DFT results

r2SCAN+D3(BJ)-ATM gives S substituting for O (site 1 of 2) in Ba3MoO6 in R-3 (1 in 24) a substitution energy of 2.31 eV.
r²SCAN gives a neutral vacancy on the Ag sublattice (site 1 of 3) in GaAg3Ba4 in Pmm2 (cell size N_atoms = 32) an electronic density of states near the Fermi level (within about 0.4 eV) of 0.813 states/eV per atom.
PET-OMAD-S (machine-learned potential) predicts that SnScSr in P4/nmm has a C44 of 20.70 GPa, a VRH Poisson's ratio of 0.271, an aggregate compressional wave velocity VP of 3.891 km s⁻¹, a vt (polycrystal) of 2.182 km s⁻¹ and a θD from the mean sound velocity of 232.7 K.
r2SCAN+rVV10 gives the (1 0 1) surface of In4AuNi in P4/mmm (11.0-Å-thick slab) an electronic density of states near the Fermi level (within about 0.2 eV) of 0.534 states/eV per atom.
GGA-PBEsol predicts that the (1 0 0) surface of CuYSi3 in P2/m (7.9-Å-thick slab) has an electronic density of states near the Fermi level (within about 0.2 eV) of 0.324 states/eV per atom.
GGA-PBEsol gives the (1 0 0) surface of PdCaBN in P4/nmm (5.6-Å-thick slab) a calculated energy gap of 0.00 eV.
M08-SO gives a neutral S interstitial in AlCr3Mn2S8 in R-3m (cell size N_atoms = 28) a calculated largest gap near EF of 3.538 eV, a calculated energy gap between occupied and unoccupied states of 3.538 eV, a total spin magnetic moment of the cell of 2 Bohr magnetons and a largest single-site spin moment (m_max) of 4.566 Bohr magnetons.
HSE predicts that a neutral Ge-on-W antisite defect in WTaGe2Si2 in P4/mmm (cell size N_atoms = 24) has an electronic density of states near the Fermi level (within about 0.4 eV) of 0.252 states/eV per atom.
r²SCAN predicts that the (100) surface of BeCdSn2As4 in I-4 (8.7 Å film) has an electron affinity (EA) of 4.05 eV.
GGA-PBEsol predicts that a neutral vacancy on the Lu sublattice in TiLu2O5 in C2/c (relative to the pure elements, supercell of 32 atoms) (remark: doubtful: the cell isn't fully relaxed) has a ΔEf of 12.46 eV.
GGA-PBEsol gives Al7P4As3 in Cm a calculated largest gap near EF of 1.303 eV and a calculated energy gap between occupied and unoccupied states of 1.303 eV.
GGA-PBEsol predicts that the (1 0 0) surface of ZnHgMg2Se4 in I-42m (14.8-Å-thick slab) has an average nearest-neighbour interatomic distance of 2.533 Å, a slab thickness between the outermost nuclei of 14.87 Å and a shortest nearest-neighbor distance of 2.422 Å.
HSE predicts that Ga on the Zn site (9-fold site) in Al7Zn4Y3 in C2/m (1 in every 12 substituted) has an electronic density of states near the Fermi level (within about 0.4 eV) of 0.295 states/eV per atom.
r²SCAN predicts that the (1 1 0) surface of Bi2CaO4 in Fdd2 (8.2-Å-thick slab) has a calculated energy gap of 2.16 eV.
MS0 predicts that GaIr2Nb2Sb in I-42d (remark: doubtful: it includes the strain energy of another functional's geometry) has a formation energy per atom of -0.66 eV per atom.
r2SCAN+rVV10 predicts that the (1 0 1) surface of Co5NbSc4 in P4/mmm (12.1-Å-thick slab) has a magnetic moment of 0.37 Bohr magnetons per atom.